Simulation summary

## SrMg4Ag2 in P4_2/mnm, tetragonal, (110) surface, outermost layer 2 Mg, subsurface Mg2Ag
DFT (r2SCAN) results
work function: 3.35 eV

## Ba2MnZn2As2O2 in I4/mmm, tetragonal, (101) surface, outermost layer half a layer of MnO, subsurface As
DFT (r2SCAN) results
work function: 2.79 eV

## NbRh in P4/mmm, tetragonal, (001) surface, outermost layer Nb, subsurface Rh
DFT (r2SCAN) results
work function: 4.73 eV

## SnGe in F-43m, (111) surface, ending in Ge over Sn
DFT (r2SCAN) results
work function: 4.85 eV